Relaxed structures from a DFT study of interstitial O near the interface of amorphous HfO2 on amorphous SiO2

They can include metastable forms and reference structures, such as a clean host or a free molecule. Learned potentials proposed many of the starting structures, and made any amorphous part.

A periodic cell (Hf80O301Si70, charge +2), relaxed in HSE06:
451
Lattice="11 11 0 -11 11 0 0 0 24.3671" pbc="T T T"
Hf -2.984 7.344 0.119
Si -2.985 13.349 0.146
O 7.034 14.641 0.091
O -3.918 14.717 0.144
Hf -7.809 10.715 0.243
Hf 3.37 10.757 0.231
Si 8.034 13.358 0.194
O 0.761 19.602 0.384
O 1.251 14.262 0.532
O 1.151 3.284 0.57
O 0.827 8.807 0.589
O -3.991 12.227 0.833
Hf -6.696 7.589 0.875
Hf 4.341 7.573 0.943
O 7.108 12.228 0.966
O -1.667 13.793 1.013
Hf -0.336 15.612 1.033
O -1.665 2.807 1.098
Hf -0.412 4.69 1.143
O -4.788 8.006 1.217
O 6.273 8.009 1.184
O -2.199 16.81 1.172
Hf -0.228 21.175 1.19
O 1.728 11.29 1.296
O -2.291 5.781 1.442
O -2.019 8.651 1.428
Hf -0.113 10.484 1.417
O -9.511 11.235 1.382
O -1.968 19.677 1.355
Hf -3.712 10.025 1.474
Hf 7.305 10.081 1.485
O -7.665 9.242 1.85
O 3.531 9.293 1.9
O -1.992 11.153 1.938
O -7.14 11.847 1.881
O 4.063 11.901 1.876
O 9.164 11.138 1.998
Hf 2.31 13.128 2.051
Hf -8.786 13.189 2.081
O 0.603 5.976 2.296
O 0.605 16.865 2.278
Hf -5.342 12.868 2.445
O -6.761 14.293 2.368
O 3.451 6.679 2.522
O 4.168 14.385 2.533
O 3.418 17.681 2.462
Hf 5.689 12.961 2.713
Hf -3.192 15.905 2.671
O -5.272 10.624 2.752
O 0.153 12.319 2.874
O -3.633 13.944 2.87
O 0.181 19.987 2.913
O 0.217 9.146 3.007
O 5.913 10.811 2.963
O 7.447 13.981 3.019
O 0.332 1.784 3.124
Hf -1.701 1.886 3.108
Hf -1.753 12.883 3.084
O -1.293 15.15 3.107
O -1.143 4.163 3.244
Hf -3.084 4.96 3.177
Hf 1.64 18.567 3.25
O 1.918 3.843 3.256
Hf 1.665 7.652 3.264
O 7.596 9.117 3.274
Hf -1.637 8.312 3.431
O -3.401 9.235 3.366
O 1.452 14.434 3.381
Hf -1.665 19.16 3.4
Hf -7.344 10.457 3.458
Hf 3.79 10.473 3.523
O -5.033 16.268 3.538
Hf 3.843 4.892 3.637
O -5.015 5.521 3.562
Hf 4.017 16.102 3.683
O 2.586 12.031 3.904
O -2.782 17.431 3.986
O -8.314 12.154 4.119
O -2.693 6.706 4.247
Hf 0.43 5.047 4.319
O -2.8 11.608 4.334
Hf 0.276 15.946 4.277
O -8.242 8.772 4.449
O 8.263 11.549 4.368
O -5.513 12.434 4.351
O -0.072 7.124 4.455
O 2.802 8.795 4.479
O -0.123 18.049 4.469
O 5.337 12.739 4.627
O 2.139 16.941 4.576
O 2.208 6.032 4.677
Hf -4.426 10.287 4.746
Hf 6.75 10.054 4.859
Hf 1.142 12.954 4.962
Hf 1.051 1.947 5.106
O -0.971 13.325 5.112
O -1.06 2.343 5.244
O 4.763 10.154 5.225
O -4.974 8.334 5.335
O -6.467 10.385 5.293
O -7.136 14.686 5.327
O 3.793 14.905 5.316
O -1.825 19.878 5.319
O -3.409 4.506 5.402
O 6.145 8.121 5.37
O -1.636 9.076 5.357
Hf -4.423 17.187 5.377
Hf -4.439 6.386 5.54
O 4.5 17.319 5.54
O 4.548 6.158 5.558
O -10.759 11.157 5.748
O 0.312 11.162 5.696
O -4.225 14.157 5.678
O 1.276 3.853 5.761
O 1.142 14.872 5.821
Hf -6.72 12.728 5.931
O -0.992 16.255 5.941
O -0.819 5.31 6.021
Hf -1.774 11.238 6.034
Hf 4.157 8.327 6.128
O -3.516 15.291 6.129
Hf -6.921 8.447 6.161
Hf 9.165 11.445 6.162
Hf -1.122 7.313 6.287
Hf 4.435 13.248 6.337
Hf -1.141 18.266 6.328
Hf -2.002 3.71 6.537
Hf 2.848 5.071 6.621
O -3.728 10.658 6.604
O 2.418 12.693 6.623
Hf 2.681 16.181 6.564
O 7.312 10.688 6.703
O -8.656 12.6 6.728
O -4.948 13.621 6.76
Hf -1.524 14.473 6.795
O -2.996 6.822 7.01
O -3.02 17.702 6.955
O 0.537 8.034 7.137
O -2.461 12.759 7.192
O 8.307 12.924 7.177
O 0.477 19.105 7.159
O 2.807 9.714 7.314
Hf 0.86 10.084 7.256
O -8.221 9.783 7.379
O 3.101 18.053 7.392
Hf 0.819 21.14 7.362
O 3.237 6.968 7.472
O 4.88 11.604 7.52
O -6.147 11.701 7.612
O 5.873 13.948 7.595
O -1.18 10.273 7.76
O 9.796 10.408 7.822
O -5.934 8.784 7.907
O 5.099 8.761 7.879
O 3.387 14.747 7.939
O 1.309 5.485 8.01
O 1.183 16.553 8
O 0.07 3.053 8.079
O 3.485 3.734 8.097
O 0.016 14.108 8.099
O -5.214 5.823 8.172
Hf -4.161 11.95 8.178
O 5.723 5.75 8.297
Hf 6.732 12.038 8.252
O -2.186 4.306 8.459
Hf 1.878 13.274 8.546
Hf 1.879 2.301 8.604
O -2.155 15.248 8.619
O 0.891 11.504 8.668
Hf 1.711 7.394 8.782
O -10.084 11.506 8.838
Hf 1.684 18.438 8.814
Hf -3.225 6.081 8.932
Hf 4.04 10.353 8.923
Hf -3.263 17.037 8.903
Hf -6.958 10.396 9.005
O -1.192 6.561 9.148
Hf -0.162 4.661 9.234
Hf 5.098 15.076 9.235
O -1.232 17.574 9.199
Hf -6.099 7.406 9.36
Hf 4.908 7.407 9.354
Hf -0.157 15.739 9.374
O 3.351 12.308 9.506
O -4.824 13.468 9.482
Hf -5.982 15.17 9.47
O 3.189 8.528 9.637
O 0.456 8.94 9.573
O -4.911 10.507 9.585
O 6.095 10.484 9.578
O -2.547 12.094 9.65
O 8.424 12.185 9.646
O 0.447 19.976 9.574
O -7.817 8.531 9.653
Hf -0.899 10.826 9.732
O -7.636 12.331 9.653
O -4.066 7.657 9.789
O 6.963 7.657 9.755
Hf 10.073 10.914 9.802
O 3.725 16.854 9.936
O 5.973 13.249 10.036
O 3.761 5.868 10.101
O -4.121 4.669 10.184
O 1.426 14.575 10.292
O -4.104 15.739 10.324
O 1.359 3.564 10.401
O 1.038 6.255 10.461
Hf -2.989 14.004 10.47
O 1.023 17.28 10.506
Hf 7.967 13.965 10.582
O -1.922 9.295 10.658
O 9.075 9.341 10.665
O -1.199 3.812 10.897
Hf -0.594 7.683 10.851
O -1.113 14.72 10.943
Hf -0.606 18.747 10.891
Hf -3.932 9.384 10.992
Hf 7.055 9.379 10.986
O 4.023 14.689 11.023
O -0.105 11.905 11.129
O -0.263 1.017 11.246
O -7.031 14.645 11.18
O -5.893 8.372 11.298
O 5.134 8.378 11.281
O -7.171 10.58 11.318
O 3.926 10.627 11.257
Hf 4.235 12.702 11.403
Hf 2.615 16.082 11.499
Hf 2.526 5.128 11.559
Hf -7.118 12.647 11.603
O -2.081 6.642 11.785
Hf 0.313 13.612 11.901
O -2.022 17.683 11.862
Hf 0.132 2.729 12.02
Si 4.186 9.344 12.202
O -3.669 10.901 12.162
O 7.344 10.906 12.166
Si -6.834 9.308 12.254
O -3.239 13.465 12.314
O 2.416 12.939 12.352
O 7.919 13.444 12.438
O 0.372 7.741 12.543
O -8.84 12.882 12.521
O 0.333 18.96 12.584
O -5.613 12.562 12.818
O -3.746 8.216 12.921
O 5.485 12.615 12.897
O 7.243 8.207 12.962
O 2.902 8.739 12.963
Si -4.037 12.227 12.986
O 1.065 15.353 12.965
O 3.504 16.933 13.046
O 0.992 4.414 13.085
O 3.44 5.986 13.076
O -8.093 8.747 13.088
Si 7.041 12.212 13.054
Si -2.638 7.025 13.229
Si -2.617 18.053 13.292
O -5.784 9.756 13.429
O 5.21 9.755 13.423
O 0.361 12.953 13.788
O 0.14 2.025 13.924
Si 1.889 12.475 13.851
O -9.414 10.795 13.973
O 2.007 10.907 13.953
Si -9.406 12.379 14.008
O -3.335 5.834 14.058
Si 0.035 7.606 14.103
Si -4.8 8.688 14.125
O -3.279 16.824 14.087
Si 0.029 18.598 14.123
O -1.574 7.751 14.21
Si 6.188 8.704 14.156
O -1.343 15.11 14.235
Si 2.258 9.389 14.32
O -1.573 18.791 14.292
O -1.358 4.271 14.427
Si 4.319 6.108 14.419
O -5.601 7.331 14.396
Si -8.811 9.384 14.413
Si 0.245 15.538 14.409
Si 4.355 17.07 14.409
O 5.378 7.357 14.479
O -3.601 11.981 14.526
Si 0.239 4.642 14.56
O 7.473 11.947 14.584
O -5.937 15.676 14.587
O 0.385 17.121 14.599
O 5.048 15.62 14.653
O 0.446 6.218 14.793
O 0.874 8.759 14.835
O 2.828 13.185 14.923
O -8.307 12.919 15.034
O 0.964 19.548 15.017
Si -2.591 15.739 15.082
Si -2.669 4.873 15.191
O -3.892 9.417 15.234
O 7.123 9.422 15.262
O 3.31 9.287 15.525
O -7.721 9.561 15.58
Si -3.366 10.912 15.697
Si 7.791 10.866 15.72
O -3.783 14.813 15.695
O -3.795 3.856 15.781
O 3.466 6.314 15.793
O 0.728 14.906 15.811
O 3.571 17.385 15.807
O 0.726 3.939 15.924
Si -5.39 14.949 15.93
Si 5.586 14.89 16.008
O 9.369 10.953 16.13
O -1.838 10.979 16.245
O -6.054 13.494 16.173
O 4.957 13.419 16.304
O -1.875 16.438 16.344
O -2.116 5.747 16.434
Si 3.397 12.991 16.422
Si -7.555 12.998 16.464
O 0.282 12.475 16.837
O 0.438 1.443 16.883
O 3.063 11.504 16.926
Si 3.417 9.942 16.989
O -4.272 11.281 16.976
Si -7.609 10 17.123
O 7.101 11.245 17.119
Si 0.892 13.972 17.116
Si 0.979 2.971 17.188
O -7.668 11.593 17.222
O -5.91 15.835 17.204
Si 4.359 17.237 17.228
Si 4.164 6.178 17.253
O 5.022 15.753 17.27
O 2.583 3 17.393
O -5.329 7.176 17.369
O 4.937 9.92 17.405
Si -1.015 11.706 17.443
Si 10.102 11.658 17.405
O 2.489 13.919 17.393
O 5.197 7.373 17.596
O -6.175 9.605 17.686
Si -2.115 16.736 17.9
Si -1.998 5.786 18.037
O 2.543 9.072 18.018
O -8.641 9.187 18.051
Si -4.822 10.318 18.129
Si 6.25 10.365 18.143
O -3.465 17.534 18.074
O -1.747 1.796 18.21
O -1.881 12.855 18.215
O 3.033 6.407 18.392
O -0.89 17.618 18.428
O 3.326 17.662 18.386
O -0.631 6.516 18.484
O -3.86 9.063 18.468
O 10.397 10.535 18.535
O 0.142 14.506 18.457
O 0.273 3.424 18.571
O -2.171 4.307 18.634
Si 6.42 7.491 18.64
Si -4.418 7.551 18.648
O 6.983 9.003 18.621
O -0.625 10.641 18.602
O -3.163 6.603 18.731
O -2.307 15.381 18.743
Si -1.335 14.144 19.038
Si -1.24 3.085 19.057
Si 2.67 7.853 19.077
Si 2.619 18.953 19.076
O -5.038 11.196 19.448
O 5.966 11.267 19.435
O 1.212 18.49 19.616
O 1.273 7.698 19.808
Si -0.337 18.217 19.804
Si -0.257 7.257 19.869
O -5.188 7.307 20.041
Si 9.906 10.2 20.043
O 6.005 7.04 20.145
Si -1.1 10.215 20.094
O 3.754 8.302 20.208
O -1.106 8.606 20.169
O -1.079 19.599 20.217
O -7.488 8.454 20.347
O -2.58 10.767 20.425
O 8.427 10.762 20.364
Si -4.008 11.473 20.643
Si 7.014 11.494 20.626
O -1.341 2.876 20.671
O -1.379 13.892 20.651
O -3.846 13.066 20.762
O 7.205 13.073 20.804
O -0.534 17.125 20.994
O -0.477 6.209 21.094
Si 4.799 7.485 21.133
Si -6.339 7.605 21.116
O -0.077 21.92 21.089
O -0.1 10.871 21.198
Si -2.646 2.838 21.63
Si -2.701 13.839 21.584
O 3.998 6.218 21.739
O 3.962 17.256 21.67
O -3.198 4.299 22.022
O -4.696 10.93 21.986
O 6.322 10.923 21.957
O -3.255 15.293 22.006
O 5.444 8.448 22.292
O -5.631 8.462 22.311
O 1.06 18.498 22.435
Si -0.292 17.547 22.537
O 0.961 1.864 22.588
Si -10.589 11.325 22.56
Si 0.466 11.332 22.629
O 1.051 12.86 22.559
Si -0.335 6.62 22.653
O 1.028 7.549 22.666
O 2.618 15.1 22.741
O 5.202 15.192 22.679
O 2.579 4.09 22.804
O -5.823 15.147 22.78
Si 3.891 16.133 22.843
Si 3.869 5.104 22.92
O -9.285 10.278 22.91
Si -4.934 9.742 23.014
Si 6.151 9.732 22.988
O 1.775 10.294 22.957
O -2.501 13.039 22.999
O -1.537 18.415 23.034
O -1.603 7.462 23.128
O 8.566 13.044 23.05
Si -4.315 4.587 23.165
Si -4.332 15.606 23.174
Si 1.601 19.636 23.401
Si 1.913 2.798 23.525
Si 2.022 13.788 23.477
O -4.241 6.112 23.594
Si 1.61 8.712 23.578
O -0.11 16.334 23.599
O -4.257 17.144 23.553
O -0.218 5.379 23.696
O 7.544 9.38 23.749
O 10.409 10.963 23.743
O -7.838 8.594 23.808
O -3.565 9.342 23.799
O 3.205 8.618 23.898
O -0.484 11.092 23.884
O 3.146 12.803 24.111
O -5.859 10.307 24.231
O -8.007 12.777 24.179
O 3.909 5.902 24.315
O 5.321 10.295 24.275
O 3.914 16.918 24.251
Hf -2.949 18.407 24.348

A periodic cell (Hf80O301Si70, charge +1, net moment 1 μB), relaxed in HSE06:
451
Lattice="11 11 0 -11 11 0 0 0 24.3671" pbc="T T T"
Hf -2.967 18.384 0.04
Hf -3.016 7.357 0.147
O -3.951 14.693 0.109
O 7.012 14.653 0.055
Hf 3.369 10.783 0.197
Si -3.029 13.336 0.173
Si 8.021 13.381 0.174
Hf -7.791 10.743 0.284
O 0.762 19.615 0.407
O 1.224 14.268 0.534
O 1.133 3.3 0.556
O 0.877 8.79 0.661
Hf -6.721 7.585 0.901
Hf 4.342 7.593 0.906
O -4.002 12.212 0.894
O 7.099 12.249 0.944
O -1.694 13.771 1.03
O -1.681 2.834 1.076
Hf -0.435 4.681 1.13
Hf -0.39 15.598 1.06
O -4.821 8.007 1.228
O 6.268 8.036 1.198
Hf -0.231 21.211 1.171
O -9.527 11.267 1.331
O 1.735 11.287 1.305
O -2.252 16.795 1.268
O -2.044 8.677 1.43
Hf -0.122 10.5 1.448
O -1.987 19.708 1.371
O -2.327 5.817 1.491
Hf -3.755 10.067 1.502
Hf 7.297 10.109 1.47
O 3.555 9.322 1.83
O 4.044 11.949 1.835
O -7.672 9.247 1.888
O -7.104 11.841 1.906
O -2.008 11.127 1.986
O 9.164 11.172 1.988
Hf 2.29 13.148 2.039
Hf -8.768 13.188 2.087
O 0.58 5.982 2.263
O 0.607 16.845 2.269
O -6.758 14.3 2.418
O 3.414 6.73 2.473
O 4.16 14.404 2.536
O 3.413 17.678 2.492
Hf -5.361 12.879 2.697
Hf 5.683 12.997 2.688
O 0.136 12.31 2.842
O -5.244 10.748 2.928
O 5.862 10.855 2.901
O -3.646 13.949 2.856
Hf -3.186 15.924 2.852
O 0.188 20.045 2.904
O 0.158 9.177 3.027
O 7.434 14.017 2.988
Hf -1.705 1.927 3.103
O 0.311 1.859 3.099
Hf -1.779 12.859 3.095
O -1.262 15.123 3.126
O 1.944 3.899 3.204
O -1.157 4.167 3.238
Hf -3.088 4.988 3.244
Hf 1.601 7.682 3.203
Hf 1.612 18.586 3.239
O -3.491 9.159 3.347
O 7.583 9.231 3.304
Hf -1.693 8.311 3.425
O 1.448 14.427 3.396
Hf -1.673 19.273 3.413
Hf -7.373 10.446 3.52
Hf 3.732 10.491 3.457
Hf 3.804 4.956 3.567
O -5.058 16.376 3.557
O -5.02 5.483 3.663
Hf 4.003 16.101 3.714
O 2.584 12.062 3.883
O -8.46 12.076 3.968
O -2.787 17.581 4.05
Hf 0.423 5.044 4.281
O -2.671 6.694 4.344
Hf 0.285 15.958 4.264
O -0.098 7.135 4.408
O 2.752 8.837 4.409
O -2.872 11.6 4.351
O 8.236 11.621 4.357
O -0.143 18.073 4.416
O -8.309 8.736 4.486
O 2.172 6.08 4.64
O 5.413 12.741 4.627
O 2.121 16.93 4.595
O -5.634 12.687 4.657
Hf 6.654 10.245 4.814
Hf -4.4 10.127 4.861
Hf 1.139 12.932 4.969
Hf 1.081 1.911 5.098
O -0.951 13.213 5.118
O -3.039 14.996 5.064
O -1.03 2.306 5.245
O -6.394 10.167 5.22
O 4.651 10.278 5.2
O 3.929 3.947 5.335
O 6.112 8.324 5.348
O -1.721 9.105 5.341
O 3.743 14.848 5.314
O -1.731 20.001 5.323
Hf -4.498 17.419 5.352
O -3.336 4.454 5.46
O 4.501 6.404 5.536
O -4.905 8.183 5.462
O 4.457 17.251 5.576
O 1.297 3.854 5.694
Hf -4.46 6.242 5.712
O 0.313 11.123 5.69
O -10.731 11.143 5.774
O 1.07 14.844 5.835
O -0.988 16.29 5.929
O -0.784 5.311 6.013
Hf -1.802 11.286 6.038
Hf -6.921 8.359 6.146
Hf 4.096 8.446 6.12
Hf 9.174 11.399 6.135
O -3.712 15.427 6.095
Hf -1.153 7.304 6.23
Hf 4.435 13.203 6.322
Hf -1.168 18.291 6.272
Hf -6.559 13.221 6.363
Hf -1.887 3.658 6.594
Hf 2.776 5.203 6.567
O 2.405 12.674 6.631
Hf 2.652 16.138 6.577
O -3.711 10.67 6.688
O 7.276 10.724 6.674
O -8.557 12.651 6.676
Hf -1.472 14.469 6.765
O -3.05 17.796 6.93
O -2.943 6.796 7.065
O 0.476 8.048 7.14
O -2.573 12.846 7.125
O 8.353 12.888 7.196
O 0.455 19.028 7.154
O 2.784 9.749 7.333
Hf 0.827 10.083 7.271
O 3.158 7.049 7.438
O -8.26 9.712 7.385
O 3.085 17.994 7.411
Hf 0.783 21.062 7.363
O -6.109 11.554 7.529
O 4.875 11.594 7.543
O 5.871 13.925 7.573
O -5.111 13.854 7.653
O -1.195 10.349 7.776
O 9.752 10.347 7.81
O 3.422 3.715 7.94
O -5.954 8.723 7.899
O 5.081 8.757 7.884
O 3.388 14.716 7.946
O 0.038 3.091 7.992
O 1.275 5.511 8.005
O 1.174 16.5 8.023
O -5.164 5.798 8.089
O 0.008 14.044 8.104
O 5.737 5.759 8.227
Hf -4.218 11.991 8.223
Hf 6.742 12.037 8.252
O -2.182 4.276 8.51
O -2.095 15.312 8.505
Hf 1.845 2.278 8.551
Hf 1.877 13.249 8.559
O 0.898 11.483 8.716
Hf 1.686 7.404 8.803
O -10.156 11.518 8.755
Hf -3.261 17.023 8.842
Hf 1.681 18.406 8.814
Hf -6.963 10.35 8.949
Hf 4.043 10.335 8.949
Hf -3.197 6.064 8.963
Hf -0.157 4.66 9.248
O -1.191 6.53 9.223
Hf 5.107 15.04 9.227
O -1.24 17.564 9.232
Hf 4.899 7.368 9.334
Hf -5.901 15.015 9.275
Hf -6.087 7.378 9.368
Hf -0.185 15.715 9.371
O -7.66 12.281 9.522
O 3.351 12.287 9.523
O 0.447 19.966 9.543
O 3.182 8.517 9.647
O 0.432 8.947 9.585
O -4.895 10.452 9.571
O 6.108 10.466 9.577
O -2.564 12.144 9.643
O -7.81 8.478 9.671
Hf -0.905 10.826 9.748
O 8.425 12.184 9.663
O -4.058 7.63 9.807
O 6.954 7.598 9.778
Hf 10.047 10.901 9.78
O 3.775 16.802 9.923
O 3.726 5.839 9.971
O 5.976 13.24 10.028
O -5.037 13.206 10.109
O -4.137 4.662 10.192
O -4.08 15.605 10.161
O 1.389 3.553 10.304
O 1.401 14.553 10.308
O 1.041 6.255 10.479
O 1.035 17.264 10.505
O 9.063 9.319 10.65
Hf -3.039 13.904 10.626
Hf 7.986 13.97 10.594
O -1.928 9.295 10.669
O -1.145 3.736 10.906
Hf -0.593 7.682 10.885
O -1.161 14.702 10.945
Hf -0.614 18.739 10.876
Hf 7.047 9.349 10.98
Hf -3.94 9.376 10.996
O -7.016 14.662 11.041
O 4.008 14.654 11.016
O -0.213 0.94 11.227
O -0.168 11.921 11.161
O -5.871 8.347 11.297
O 5.128 8.345 11.279
O -7.089 10.592 11.276
O 3.925 10.599 11.263
Hf -6.803 12.679 11.418
Hf 4.214 12.68 11.413
Hf 2.591 5.097 11.485
Hf 2.617 16.064 11.483
O -2.061 6.63 11.826
Hf 0.28 2.657 11.945
Hf 0.286 13.624 11.924
O -2.001 17.667 11.888
Si -6.809 9.314 12.222
Si 4.187 9.313 12.204
O -3.679 10.912 12.164
O 7.337 10.884 12.155
O -8.635 12.912 12.373
O 2.392 12.903 12.359
O 7.871 13.437 12.439
O -3.177 13.448 12.487
O 0.369 7.787 12.572
O 0.347 18.964 12.555
O -5.589 12.558 12.946
O 5.46 12.574 12.907
O 1.005 4.388 13.031
O 3.499 5.94 13.028
O -3.731 8.202 12.953
O 7.26 8.201 12.966
O -8.062 8.707 13.035
O 2.909 8.716 12.982
Si 7.022 12.186 13.045
O 1.073 15.363 12.973
O 3.514 16.893 13.034
Si -4.024 12.19 13.078
Si -2.623 7.014 13.267
Si -2.591 18.063 13.31
O -5.771 9.73 13.428
O 5.216 9.731 13.417
O 0.342 1.971 13.833
O 0.344 12.951 13.802
Si -9.15 12.437 13.873
Si 1.86 12.441 13.856
O -9.076 10.859 13.976
O 1.935 10.867 13.959
O -3.308 5.802 14.075
Si 0.046 7.577 14.127
Si -4.807 8.655 14.141
O -3.263 16.853 14.127
Si 0.061 18.643 14.101
Si 6.191 8.682 14.154
O -1.312 15.17 14.236
O -1.562 7.739 14.254
Si 2.26 9.363 14.337
O -1.542 18.811 14.296
O -1.342 4.189 14.425
Si 4.341 6.07 14.392
O -5.598 7.289 14.395
Si -8.706 9.371 14.384
Si 0.275 15.592 14.418
Si 4.359 17.03 14.399
Si 0.258 4.58 14.511
O 5.386 7.331 14.462
O -3.564 11.9 14.595
O 7.468 11.918 14.573
O -5.904 15.646 14.595
O 5.061 15.585 14.646
O 0.447 17.176 14.608
O 0.44 6.16 14.756
O 0.916 8.685 14.896
O -8.163 13.096 14.942
O 2.816 13.138 14.924
O 0.97 19.66 14.947
Si -2.562 15.762 15.105
Si -2.64 4.818 15.188
O -3.915 9.357 15.286
O 7.114 9.397 15.272
O 3.337 9.316 15.524
O -7.63 9.363 15.583
Si 7.78 10.847 15.717
O -3.743 14.825 15.718
O -3.785 3.821 15.787
O 3.475 6.293 15.76
Si -3.354 10.834 15.763
O 0.739 14.932 15.815
O 3.561 17.331 15.792
O 0.763 3.897 15.885
Si -5.353 14.943 15.95
Si 5.596 14.869 16.008
O 9.355 10.931 16.132
O -5.98 13.482 16.246
O -1.824 10.91 16.304
O 4.947 13.407 16.309
O -2.077 5.693 16.425
Si -7.507 13.001 16.411
Si 3.386 12.981 16.426
O -1.836 16.446 16.37
O 0.267 12.488 16.831
O 0.442 1.414 16.86
Si 3.405 9.945 17.003
O -4.254 11.232 17.036
O -7.696 11.535 17.023
O 3.045 11.505 16.958
Si -7.602 9.944 17.084
O 7.077 11.24 17.105
Si 0.884 13.983 17.113
Si 0.999 2.933 17.155
Si 4.171 6.182 17.224
O -5.895 15.846 17.203
Si 4.338 17.216 17.22
O 5.04 15.748 17.266
O 2.601 2.936 17.386
O -5.379 7.191 17.383
Si 10.111 11.637 17.393
O 2.482 13.925 17.386
O 4.911 9.919 17.46
Si -1.008 11.702 17.466
O 5.205 7.379 17.562
O -6.204 9.624 17.766
Si -2.105 16.739 17.923
Si -1.999 5.761 18.028
O 2.507 9.061 18
O -8.659 9.165 18.02
O -3.461 17.535 18.068
O -1.731 1.775 18.208
Si -4.834 10.301 18.196
Si 6.247 10.365 18.151
O -1.884 12.854 18.224
O 3.037 6.411 18.361
O 3.286 17.633 18.366
O 0.287 3.406 18.534
O -0.652 6.517 18.49
O -3.892 9.033 18.537
O 10.412 10.513 18.523
O 0.136 14.508 18.459
O -0.888 17.622 18.466
O -2.16 4.288 18.639
Si 6.416 7.491 18.622
O 6.984 9.002 18.617
O -0.595 10.665 18.64
O -3.196 6.563 18.68
Si -4.448 7.516 18.663
O -2.307 15.382 18.761
Si -1.218 3.068 19.045
Si 2.657 7.846 19.061
Si -1.338 14.141 19.053
Si 2.61 18.943 19.06
O 5.984 11.276 19.439
O -5.048 11.197 19.501
O 1.215 18.498 19.647
O 1.27 7.669 19.806
Si -0.334 18.224 19.84
Si -0.268 7.255 19.873
Si 9.929 10.207 20.039
O 5.984 7.034 20.121
O -5.197 7.233 20.062
Si -1.103 10.22 20.116
O 3.745 8.31 20.181
O -1.107 8.611 20.167
O -1.073 19.61 20.242
O -7.47 8.454 20.306
O 8.454 10.78 20.35
O -2.586 10.765 20.439
Si 7.041 11.505 20.62
O -1.321 2.878 20.663
Si -4.005 11.486 20.68
O -1.37 13.885 20.665
O -3.833 13.078 20.773
O 7.22 13.086 20.787
O -0.545 17.14 21.032
O -0.502 6.222 21.104
Si 4.786 7.493 21.113
Si -6.346 7.61 21.117
O -0.043 21.934 21.067
O -0.114 10.864 21.23
Si -2.635 2.858 21.614
Si -2.689 13.84 21.611
O 3.971 6.239 21.726
O 3.919 17.293 21.7
O -3.206 4.316 21.995
O 6.362 10.927 21.952
O -4.685 10.965 22.036
O -3.234 15.303 22.009
O -5.634 8.501 22.284
O 5.447 8.459 22.261
Si -10.57 11.325 22.549
O 1.05 18.496 22.475
O 0.986 1.86 22.587
O 1.004 12.87 22.573
O 5.184 15.221 22.649
Si -0.312 17.557 22.579
Si -0.38 6.641 22.663
O 0.976 7.578 22.691
Si 0.438 11.336 22.66
O 2.589 15.119 22.74
O -5.819 15.172 22.723
O 2.58 4.095 22.797
Si 3.869 5.112 22.901
O -9.276 10.276 22.911
Si 3.868 16.148 22.852
Si 6.163 9.73 22.972
Si -4.936 9.753 23.035
O 1.749 10.303 22.991
O -2.512 13.029 23.021
O 8.57 13.066 23.035
Si -4.329 4.608 23.136
O -1.646 7.48 23.136
O -1.551 18.423 23.087
Si -4.332 15.604 23.166
Si 1.603 19.646 23.425
Si 1.918 2.808 23.534
Si 1.987 13.806 23.473
O -4.252 6.129 23.576
Si 1.601 8.713 23.61
O -0.156 16.328 23.625
O -4.257 17.144 23.559
O -0.269 5.389 23.691
O 10.4 10.96 23.707
O -7.836 8.6 23.834
O -3.576 9.352 23.828
O 7.537 9.363 23.753
O 3.206 8.616 23.851
O -0.509 11.074 23.91
O 3.121 12.819 24.075
O 5.315 10.309 24.237
O -7.995 12.804 24.205
O 3.919 5.901 24.3
O -5.846 10.296 24.273
O 3.903 16.91 24.272
